Simulation summary

Crystal  Symmetry  Theory  Bulk modulus B_0 [GPa]
Cd3SnSe4  Pm-3m  DFT (r2SCAN)  66